{"formula": "IrSb1.5As1.5", "sg": "Im-3", "case": "random alloy", "xc": "DFT-HSE06", "computed band gap [eV]": 0.46}